Calculated properties

## the gas-phase dissociation MgH(OEt) → MgH + OEt
B2GP-PLYP-D3(BJ)//ωB97X-D3(BJ) results
remark: not checked against measurements; a structure keeps a stray imaginary mode
bond dissociation energy D_0: 4.17 eV

## gas-phase dissociation Sn(OMe)2 → Sn(OMe) + OCH3
B2GP-PLYP-D3(BJ)//ωB97X-D3(BJ) results
remark: not checked against measurements
bond dissociation energy D_0: 3.57 eV

## Si(CF3)Cl3(g) dissociating to SiCl3(g) and CF3(g)
ωB97M-V//ωB97X-D3(BJ) results
remark: not checked against measurements
bond dissociation energy D_0: 3.72 eV

## gas-phase IrO4 fragmenting into IrO3 and atomic oxygen
B2GP-PLYP-D3(BJ)//ωB97X-D3(BJ) results
remark: not checked against measurements; the double hybrid and the other functionals disagree; spin-contaminated
bond dissociation energy D_0: 3.77 eV

## gas-phase dissociation RhCp(cod) → RhCp + cod, cod: 1,5-cyclooctadiene
B2GP-PLYP-D3(BJ)//ωB97X-D3(BJ) results
remark: not checked against measurements
bond dissociation energy D_0: 4.19 eV

## gas-phase dissociation ZnCl(OMe) → ZnCl + OCH3
PBE0-D3(BJ)//ωB97X-D3(BJ) results
remark: not checked against measurements
bond dissociation energy D_0: 3.25 eV

## gas-phase dissociation ZnEt2(PMe3) → ZnEt(PMe3) + C2H5
B2GP-PLYP-D3(BJ)//ωB97X-D3(BJ) results
remark: not checked against measurements
bond dissociation energy D_0: 2.80 eV

## PCl2(SH)(g) dissociating to PCl2(g) and SH(g)
B2GP-PLYP-D3(BJ)//ωB97X-D3(BJ) results
remark: not checked against measurements
bond dissociation energy D_0: 2.56 eV

## gas-phase dissociation n-C3F7 → C2F5 + CF2, parent molecule: heptafluoropropyl radical
PBE0-D3(BJ)//ωB97X-D3(BJ) results
remark: not checked against measurements
bond dissociation energy D_0: 2.42 eV

## gas-phase dissociation Nb(OEt) → Nb + OEt
ωB97M-V//ωB97X-D3(BJ) results
remark: not checked against measurements; a structure keeps a stray imaginary mode
bond dissociation energy D_0: 4.11 eV

## the gas-phase dissociation TaCpCl4 → TaCl4 + Cp
B2GP-PLYP-D3(BJ)//ωB97X-D3(BJ) results
remark: not checked against measurements
bond dissociation energy D_0: 3.20 eV

## the gas-phase dissociation Se2 → Se + Se, parent molecule: diselenium
ωB97M-V//ωB97X-D3(BJ) results
remark: not checked against measurements
bond dissociation energy D_0: 3.15 eV